Computed values

PBE0-D3(BJ) predicts that the gas-phase reaction SnMeCl3 → SnMeCl2 + Cl has a length of the Sn-Cl bond to the dissociating ligand before dissociation of 2.311 Å, a total Mayer-Wiberg bond order to the leaving ligand of 0.83, a relaxed force constant of the dissociating bond of 232 N/m, a Bader charge of the leaving ligand in the reactant of -0.56 e and an unrelaxed electronic dissociation energy of 378 kJ/mol.
PBE0-D3(BJ) predicts that the gas-phase reaction SnCl4 → SnCl3 + Cl has a length of the Sn-Cl bond to the dissociating ligand before dissociation of 2.290 Å, a total Mayer-Wiberg bond order to the leaving ligand of 0.85, a relaxed force constant of the dissociating bond of 251 N/m, a Bader charge of the leaving ligand in the reactant of -0.52 e and an unrelaxed electronic dissociation energy of 350 kJ/mol.
PBE0-D3(BJ) gives the gas-phase reaction SnF2Cl2 → SnF2Cl + Cl a length of the Sn-Cl bond to the dissociating ligand before dissociation of 2.273 Å, a total Mayer-Wiberg bond order to the leaving ligand of 0.90, a relaxed force constant of the dissociating bond of 268 N/m, a Bader charge of the leaving ligand in the reactant of -0.50 e and an unrelaxed electronic dissociation energy of 353 kJ/mol.
PBE0-D3(BJ) gives the gas-phase reaction Sn(SiH3)Cl3 → Sn(SiH3)Cl2 + Cl a length of the Sn-Cl bond to the dissociating ligand before dissociation of 2.318 Å, a total Mayer-Wiberg bond order to the leaving ligand of 0.83, a relaxed force constant of the dissociating bond of 223 N/m, a Bader charge of the leaving ligand in the reactant of -0.56 e and an unrelaxed electronic dissociation energy of 370 kJ/mol.